DFT results

Formula & Symmetry & Case & Method & Remark & Result \\
\hline
Au on N's site in free-standing monolayer h-BN & - & - & hybrid DFT (HSE06) & a lower bound, as the guest's own compounds aren't counted; not checked against measurements & E_form of the neutral defect, B-rich, Au reference: fcc bulk 5.25 eV; E_form of the neutral defect, N-rich, Au reference: fcc bulk 7.92 eV \\
bare Ru(0001) & - & pentakis(dimethylamido)tantalum adsorbed on a full inhibitor layer of aniline (bound by aniline → C6H6N* + ½ H2; 1.9 per nm²), less one molecule per cell,, 1.57 nm² cell & transition-state theory on rev-vdW-DF2//r²SCAN+rVV10 & not checked against measurements; with estimated vibrations & activation energy for molecular desorption from the Arrhenius equation at 250 °C 0.96 eV; log10 of the rate constant for non-dissociative desorption in s⁻¹ at 150 °C 8.2; log10 of the rate constant for non-dissociative desorption in s⁻¹ at 250 °C 10.4; log10 of the rate constant for non-dissociative desorption in s⁻¹ at 350 °C 11.8 \\
gaseous Sn(CH2Ph)Cl3⁺ & - & doublet, cation of: (benzyl)trichlorotin & ωB97X-D3(BJ) & - & stockholder (Hirshfeld) charge on Sn 0.60 e; Hirshfeld charge on the benzyl ligand 0.71 e; minimum Hirshfeld charge on a single Cl atom -0.11 e; highest Hirshfeld charge on any Cl atom -0.09 e; Hirshfeld spin density on Sn 0.08; Hirshfeld spin population on the benzyl ligand 0.86 \\
loss of one H atom from adsorbed SiH2Br to the surface, forming SiHBr* and H*, on Si-terminated Mo3Si(110) & - & - & optB88-vdW//rev-vdW-DF2 & not checked against measurements & reaction energy relative to isolated adsorbed species, without coadsorbate interactions 0.21 eV \\
a-InGaZnO4 obtained at a quenching rate of 3 K ps⁻¹ & - & Ga atom (bonded to 4 O at 1.83 to 1.89 Å), defect-free, quenched sample 2 & r²SCAN with semicore states & such values missed their lab check; a learned potential made the glass & quadrupole interaction constant C_Q of the ⁷¹Ga nucleus -6.9 MHz \\
a-HfO2 slab with 6.7 surface OH per nm² & - & reaction MoO2Cl2 → MoO2Cl* + Cl* at a full inhibitor layer of ethanol (bound by EtOH + OH* → C2H5O* + H2O; 5.9 per nm²), 1.19 nm² cell, gas at 10 Pa & transition-state theory on HSE06-D3(BJ)//r²SCAN+rVV10 & not checked against measurements; one patch of a glass that a learned potential made; with estimated vibrations & log10(k/s⁻¹) from the adsorbed state at 400 °C 4.0 \\
an O vacancy in amorphous In-Ga-Zn oxide (In:Ga:Zn = 3:1:1) & - & 168-atom sample no. 1 & hybrid DFT (HSE06) & a learned potential made the glass; not checked against measurements & percolation threshold energy for long-range hopping above the most stable site, charge state +2 1.55 eV \\
orthorhombic Pca2_1 HfO2 doped with Sn on 6.25% of the cation sites, with uncompensated vacancies on 3.12% of the O sites & - & stress-free, one quasi-random Hf30Sn2O62 cell, single domain, axis 1 the long one and 3 along the polarization as counted from fluorite & DFT (r2SCAN) & not checked against measurements & piezoelectric tensor component e33 -1.15 C/m²; piezoelectric tensor component e31 -1.98 C/m²; piezoelectric tensor component e32 -1.62 C/m²; piezoelectric tensor component e15 -0.39 C/m²; piezoelectric tensor component e24 0.54 C/m² \\
bulk-phase Mo & Im-3m & etch reaction Mo(s) + 2 HCOOH(g) → Mo(HCOO)2(g) + H2(g) & r²SCAN+rVV10 & - & total reaction energy per atom removed 2.13 eV \\
H-passivated Si(001)-2×1 & - & reaction GeCl2(g) + H* → GeHCl2* (insertion in a surface bond) at a surface Si atom, 2.36 nm² cell & HSE06-D3(BJ)//r²SCAN+rVV10 & not checked against measurements & E(TS) − E(adsorbed reactants) 1.17 eV; ΔE‡ relative to separated reactants 0.43 eV; energy barrier in the reverse direction 1.60 eV; effective activation barrier E_eff (maximum height of any state above any preceding state) 1.17 eV \\
pristine CoSi2(111) terminated by a complete Si–Co–Si triple layer & - & surface Co atom (bonded to 7 Si, and to C of the adsorbate; 0.3 Å below the adsorbate-free surface's top heavy atom) beside reacted W(CO)6 (split into C5O5W (on Co and Si) and CO (on Co)), coverage 0.91 per nm² & PBEsol ΔSCF on r²SCAN+rVV10 geometries & its lab check passed, but had no case like this; its calibration, in a metal, may not carry over; other products may be lower & binding energy E_b of the cobalt 2p3/2 level with respect to the Fermi energy after calibration to one experimental line 779.10 eV \\
amorphous phase of In-Ga-Zn-O with 10:1:1 cation stoichiometry & - & O atom (bonded to 4 In at 2.13 to 2.25 Å), defect-free, quenched sample 1 & r²SCAN with semicore states & such values missed their lab check; a learned potential made the glass; the sign means little, as η is near 1 & ¹⁷O quadrupole coupling constant (C_Q) 2.61 MHz \\
one Nb atom on free-standing monolayer h-BN with a six-atom hole (one ring) whose 6 rim atoms each carry one H & - & at its deepest site & r²SCAN+rVV10 & - & d_⊥ from the sheet mid-plane 0.53 Å; q_Bader(Nb) 0.76 e; μ_Nb (Hirshfeld) 2.50 Bohr magnetons; total magnetic moment 3 Bohr magnetons; minimum Nb–H separation 1.86 Å; minimum Nb–B separation 2.28 Å \\
interstitial O at the Σ5 (210)[001] symmetric tilt grain boundary in L12 Al3Sc & - & one solute atom per 1.12 nm² & RPBE & not checked against measurements & Rice-Wang change in cleavage work per impurity atom (negative when embrittling), impurity left in place on cleavage 0.24 eV \\
amorphous phase of In-Ga-Zn-O with 2:1:2 cation stoichiometry & - & Zn atom (bonded to 5 O at 1.95 to 2.46 Å), defect-free, quenched sample 4 & r²SCAN with semicore states & such values missed their lab check; a learned potential made the glass & ⁶⁷Zn quadrupole coupling constant (C_Q) -22.2 MHz \\
α-quartz SiO2(0001) with initially 9.7 Q2 silanols (OH groups) per nm², after 4.2 HF per nm² have adsorbed & - & 1.44 nm² cell & r²SCAN+rVV10 & a rebuilt layer, which a real surface needn't reach; from a provisional projection & baseline mean ICOHP per surviving O–Si back bond, prior to modification, surface O that goes on to bond 1 added H -9.18 eV; final-state average ICOHP of the unbroken back bonds to Si of surface O atoms having 1 added H neighbors -9.63 eV \\
gaseous PH2(NEtMe) & - & name: (ethylmethylamino)phosphine & B2GP-PLYP-D3(BJ)//ωB97X-D3(BJ) & not checked against measurements & IP_vert 8.53 eV; IP_ad 7.66 eV \\
DMAC (AlMe2Cl) on bare Pt(111) & - & coverage 0.94 per nm², intact & RPA@PBEsol//r²SCAN+rVV10 & not checked against measurements; partly dissociated, with a bond stretched by over 18%; counts from the monomer, though the vapour can be largely dimers & E_ad (negative values indicate attraction to the surface) -2.23 eV \\
loss of one H atom from adsorbed CH2OH to the surface, forming CHOH* and H*, on Si-terminated Mo5Si3(110) & - & - & harmonic transition-state theory on RPBE//rev-vdW-DF2 & the barrier may be too low, as DFT didn't follow the whole path & log10 of the forward rate constant in s⁻¹ at 200 °C 8.7; log10 of the forward rate constant in s⁻¹ at 300 °C 9.5; log10 of the forward rate constant in s⁻¹ at 400 °C 10.1; log10(k_rev/s⁻¹) at 300 °C, per site at unit coverages 9.4 \\
reaction MoH2F4(g) + e⁻ → MoH2F3⁻(g) + F(g) & - & - & B2GP-PLYP-D3(BJ)//ωB97X-D3(BJ) & not checked against measurements & thermochemical threshold E_th(0 K) 1.50 eV \\
beta-Si3N4 & - & - & rev-vdW-DF2 & not checked against measurements; has imaginary modes & heat of formation at 298 K from solid silicon and N2 gas at 1 bar, with harmonic phonons -1.164 eV atom⁻¹ \\
amorphous In-Ga-O with In:Ga = 3:1 & - & O atom (bonded to 3 In at 2.04 to 2.11 Å), defect-free, quenched sample 3 & DFT (r2SCAN) & such values missed their lab check; a learned potential made the glass & ¹⁷O quadrupole coupling constant (C_Q) 5.74 MHz; electric-field-gradient (EFG) asymmetry η 0.20 \\
CaPd2Si2 & I4/mmm & r2SCAN structure & r²SCAN with spin–orbit coupling & - & Sharvin conductance per unit area through the (001) plane 0.611 ×10¹⁵ S/m²; Sharvin conductance per unit area through the (100) plane 0.675 ×10¹⁵ S/m²; Sharvin conductance per unit area through the (110) plane 0.661 ×10¹⁵ S/m²; Sharvin conductance per unit area through the (101) plane 0.677 ×10¹⁵ S/m²; Sharvin conductance per unit area through the (111) plane 0.674 ×10¹⁵ S/m² \\
HfZrO4 & Pc & Cu on Hf's site, net spin 3 μB at charge 0 and 2 μB at charge -1 & HISS & the same atoms are lower as another defect; the spin is unsure; a lower electronic state was found; such values missed their lab check & emission bandwidth at 0 K for electron capture by a center of charge 0 0.46 eV \\